Calculations on the (21$\bar{1}$) surface plane of Ca$_8$Hf$_3$GeO$_{16}$ in P2$_1$/m with r²SCAN yield an IP of 4.61 eV.
Calculations on the (111) surface plane of CaBi$_2$Mn$_3$O$_{11}$ in Pn$\bar{3}$ with r²SCAN yield an IP of 6.51 eV.
With r²SCAN, we obtain for the (010) surface plane of BaBeO$_2$ in Cmce an IP of 4.61 eV.
With r²SCAN, we obtain for the (110) surface plane of BiNbO$_4$ (bismuth niobate) in C2/c an IP of 6.11 eV.
Calculations on the (010) surface plane of Ag$_2$ZnSiS$_4$ in Pc with r²SCAN yield an IP of 6.11 eV.
Calculations on the (201) surface of Ag2CdO(CO3) in Pmma with r2SCAN+rVV10 yield an IP of 5.61 eV.
With r²SCAN, we obtain for the (010) surface of BiIn2O3F3 in P2/c an IP of 7.98 eV.
Calculations on the (110) surface plane of Sr$_2$SnSe$_4$ in Ama2 with r2SCAN+rVV10 yield an IP of 6.23 eV.
With r²SCAN, we obtain for the (010) surface plane of Na$_2$ZnSiO$_4$ (sodium zinc orthosilicate) in Pc an IP of 5.42 eV.
With r²SCAN, we obtain for the (010) surface plane of fergusonite yttrium niobate in C2/c an IP of 7.76 eV.
With r2SCAN+rVV10, we obtain for the (110) surface of Cu3TaTe4 in Fmm2 an IP of 5.06 eV.
With r²SCAN, we obtain for the (101) surface of BiAsO3 in P2/c an IP of 5.75 eV.
Calculations on the (001) surface plane of GeAs$_2$O$_5$ in P2$_1$ with r²SCAN yield an IP of 6.37 eV.
With r2SCAN+rVV10, we obtain for the (001) surface plane of Si$_2$S$_3$Cl$_2$ in C2/m an IP of 6.81 eV.
With r²SCAN, we obtain for the (100) surface plane of CaCu$_2$ZrO$_4$ in Pbcm an IP of 3.49 eV.
With r2SCAN+U, we obtain for the (001) surface plane of CuNi$_4$O$_5$ in Pnnm an IP of 4.75 eV.